Computed values

orthorhombic WNaSbO$_6$ (Imma, orthorhombic) by r2SCAN meta-GGA -> zz component of the Na electric-field-gradient tensor in its principal axis system 1.89 ×10²¹ V/m², quadrupole asymmetry parameter for sodium 0.34, modulus of the sodium nuclear quadrupole coupling e²Qq/h 4.74 MHz, max. NQR freq. (Na) 2.42 MHz, zz component of the W electric-field-gradient tensor in its principal axis system -9.39 ×10²¹ V/m², quadrupole asymmetry parameter for tungsten 0.86
triclinic C$_{26}$H$_{18}$Mn$_4$N$_{20}$O$_{10}$ (P$\bar{1}$, triclinic) by r2SCAN+rVV10 -> NN O–H separation 0.97 angstrom, NN C–H separation 1.08 angstrom, smallest nitrogen–nitrogen separation d$_{min}$ 1.15 angstrom, NN C–O separation 1.26 angstrom, smallest carbon–carbon separation d$_{min}$ 1.36 angstrom, NN C–N separation 1.36 angstrom
rhombohedral Rh$_8$Mg$_3$La (R3m, rhombohedral) by r2SCAN meta-GGA -> product of resistivity and electron mean free path along the least favourable axis 12.1 ×10⁻¹⁶ Ω m²
triclinic VInLi$_2$F$_6$ (P1, triclinic) by r2SCAN+U -> hole effective density of states (Nv) at 300 K 4.3e+20 cm^-3, energy offset ΔE to the next same-spin valence band 0.02 eV, splitting between the highest spin-up and highest spin-down valence states 0.64 eV